Computed values

Within RPBE on r2SCAN geometries, the Al(i) defect in hexagonal ZrB2 (zirconium boride) (P6/mmm, no. 191) (remark: not checked against measurements; may not be converged with the cell's size; it pushes an atom of B off its site) is found to have an E_sol(Al) vs. bulk Al of 7.87 eV.
The Cu(Ti) defect in cubic RuTi (Pm-3m, no. 221) (element-rich limits at μi = μi(pure element) or where a vacancy formation energy reaches zero, other compounds neglected) was studied in PBEsol on r2SCAN geometries (remark: not checked against measurements; may not be converged with the cell's size), where its solution energy of Cu under Ru-rich conditions, relative to bulk Cu equals 0.27 eV and its solution energy of Cu under Ti-rich conditions, relative to bulk Cu equals 1.78 eV.
The Cu(Mo) defect in hexagonal MoP (molybdenum monophosphide) (P-6m2, no. 187) (element-rich limits at μi = μi(pure element) or where a vacancy formation energy reaches zero, other compounds neglected) was studied in DFT (r2SCAN) (remark: not checked against measurements), where its solution energy of Cu under Mo-rich conditions, relative to bulk Cu equals 2.44 eV and its solution energy of Cu under P-rich conditions, relative to bulk Cu equals 1.03 eV.
Within DD-PBE0 on r2SCAN geometries, an In atom inserted into amorphous Si4O5N2 (defect charge +3, EF at mid-gap, mean over cells (lowest-energy site in each)) (remark: not checked against measurements; a learned potential made the glass) is found to have an E_sol (ref. free In atom) of 2.93 eV.
an V atom inserted into amorphous Ta36Si14N50 (initial guess: largest voids, structure relaxed, mean across sites) was studied in PBEsol on r2SCAN geometries (remark: not checked against measurements; a learned potential made the glass; the glass settled further at some sites), where its insertion energy relative to bulk V equals -0.69 eV.
Within rev-vdW-DF2 on r2SCAN+rVV10 geometries, one N2 molecule in amorphous SiO2 (at one cell's lowest site, centred 3.2 Å from the nearest atom of the undisturbed glass, closest contact N to O 3.16 Å) (remark: not checked against measurements; a learned potential made the glass) is found to have a binding energy of the dissolved species in the host (free gas as zero, negative if bound) of -0.24 eV.
One H2 molecule in amorphous phase of HfO2 (most stable site in a single supercell, center 2.1 Å from the nearest unperturbed host atom, shortest guest–host distance d(H–O) = 1.97 Å) was studied in r2SCAN on r2SCAN+rVV10 geometries (remark: not checked against measurements; a learned potential made the glass; for the intact gas, which may also react with the glass), where its binding energy of the dissolved species in the host (free gas as zero, negative if bound) equals 0.51 eV.
Within rev-vdW-DF2 on r2SCAN+rVV10 geometries, one Ar atom in amorphous phase of GeS2 (most stable site in a single supercell, center 3.58 Å from the nearest unperturbed host atom, shortest guest–host distance d(Ar–S) = 3.61 Å) (remark: not checked against measurements; a learned potential made the glass) is found to have a binding energy of the dissolved species in the host (free gas as zero, negative if bound) of -0.25 eV.
an extra Al atom in amorphous CaMgSi2O6 (charge +3, Fermi level at mid-gap, mean over cells' lowest sites) was studied in PBEsol on r2SCAN geometries (remark: not checked against measurements; a learned potential made the glass), where its insertion energy relative to bulk Al equals -2.16 eV and its E_sol (ref. free Al atom) equals -5.97 eV.
Within RPBE on rescaled r2SCAN geometries, interstitial C in CoAl (Pm-3m) (most stable site, C next to 2 Co and 4 Al, C taken from CH4 with release of H2) (remark: not checked against measurements; run without spin, though r2SCAN would give the crystal moments) is found to have a heat of solution without zero-point correction of 4.75 eV and a ZPE-corrected solution energy (ZPE from r2SCAN) of 4.23 eV.
Within rev-vdW-DF2 on r2SCAN+rVV10 geometries, one NH3 molecule in organosilicate glass (SiCOH) with one methyl group to each Si (modelled as Si22C22O33H66) (at one cell's lowest site, centred 2.46 Å from the nearest atom of the undisturbed glass, closest contact H to O 2.27 Å) (remark: not checked against measurements; the glass is a bond-switching model) is found to have a binding energy of the dissolved species in the host (free gas as zero, negative if bound) of -0.35 eV.
The Si(i) defect in hexagonal AlCTi2 (P6_3/mmc, no. 194) was studied in PBEsol on r2SCAN geometries (remark: not checked against measurements), where its E_sol(Si) vs. bulk Si equals 0.00 eV.
Within optB86b-vdW on r2SCAN geometries, the Na(Si) defect in cubic CoSi2 (cobalt disilicide) (Fm-3m, no. 225) (element-rich limits at μi = μi(pure element) or where a vacancy formation energy reaches zero, other compounds neglected) (remark: not checked against measurements) is found to have a solution energy of Na under Co-rich conditions, relative to bulk Na of 2.52 eV and a solution energy of Na under Si-rich conditions, relative to bulk Na of 3.19 eV.
Within r2SCAN on r2SCAN+rVV10 geometries, one He atom in sp²-bonded amorphous BN (most stable site in a single supercell, center 2.9 Å from the nearest unperturbed host atom, shortest guest–host distance d(He–B) = 2.90 Å) (remark: not checked against measurements; the glass is a bond-switching model) is found to have a binding energy of the dissolved species in the host (free gas as zero, negative if bound) of 0.01 eV.
Within r2SCAN on r2SCAN+rVV10 geometries, one N2 molecule in amorphous phase of Si4O5N2 (most stable site in a single supercell, center 3.06 Å from the nearest unperturbed host atom, shortest guest–host distance d(N–O) = 2.93 Å) (remark: not checked against measurements; a learned potential made the glass) is found to have a binding energy of the dissolved species in the host (free gas as zero, negative if bound) of -0.03 eV.
Within optB86b-vdW on r2SCAN geometries, the Ge(Ti) defect in tetragonal TiAl3 (titanium trialuminide) (I4/mmm, no. 139) (remark: not checked against measurements) is found to have a Ge impurity formation energy, referenced to bulk Ge and bulk Ti of 2.61 eV.
One H2 molecule in borosilicate glass with four B to 15 Si (modelled as Si30B8O72) (at one cell's lowest site, centred 3.18 Å from the nearest atom of the undisturbed glass, closest contact H to O 2.86 Å) was studied in rev-vdW-DF2 on r2SCAN+rVV10 geometries (remark: not checked against measurements; the glass is a bond-switching model), where its binding energy of the dissolved species in the host (free gas as zero, negative if bound) equals -0.16 eV.
Within RPBE on r2SCAN geometries, the Ni(N) defect in cubic HfN (hafnium mononitride) (Fm-3m, no. 225) (element-rich limits at μi = μi(pure element) or where a vacancy formation energy reaches zero, other compounds neglected) (remark: not checked against measurements) is found to have a solution energy of Ni under Hf-rich conditions, relative to bulk Ni of 1.54 eV and a solution energy of Ni under N-rich conditions, relative to bulk Ni of 2.31 eV.
Within RPBE on r2SCAN geometries, an Al atom inserted into amorphous WN (initial guess: largest voids, structure relaxed, mean across sites) (remark: not checked against measurements; a learned potential made the glass) is found to have an insertion energy relative to bulk Al of -0.40 eV.
One NH3 molecule in amorphous SiO2 (OH/Si = 1/6, modeled as Si36O75H6) (most stable site in a single supercell, center 2.25 Å from the nearest unperturbed host atom, shortest guest–host distance d(N–H) = 1.60 Å) was studied in PBE0-D3(BJ) on r2SCAN+rVV10 geometries (remark: not checked against measurements; the glass is a bond-switching model), where its binding energy of the dissolved species in the host (free gas as zero, negative if bound) equals -0.83 eV.
Within RPBE on r2SCAN geometries, an Ir atom inserted into amorphous Cu50Ta50 (initial guess: largest voids, structure relaxed, mean across sites) (remark: not checked against measurements; a learned potential made the glass) is found to have an insertion energy relative to bulk Ir of -0.50 eV.
an extra Ru atom in amorphous Al3O3N (charge +1, Fermi level at mid-gap, mean over cells' lowest sites) was studied in HSE06 on r2SCAN geometries (remark: not checked against measurements; a learned potential made the glass), where its E_sol (ref. free Ru atom) equals -2.26 eV.
Within RPBE on rescaled r2SCAN geometries, one oxygen atom captured by a single vacancy in hexagonal Zr (zirconium) (P6_3/mmc, no. 194) (vacancy creation plus O insertion from an O2 gas reservoir, O–Zr coordination number 5) (remark: not checked against measurements; a site further from the vacancy may bind it more) is found to have a heat of solution without zero-point correction of -3.08 eV and a ZPE-corrected solution energy (ZPE from r2SCAN) of -3.06 eV.
Within DD-PBE0 on r2SCAN geometries, an extra K atom in amorphous SiOCN with 11% H (charge +1, Fermi level at mid-gap, mean over cells' lowest sites) (remark: not checked against measurements; the glass is a bond-switching model) is found to have an E_sol (ref. free K atom) of -2.69 eV.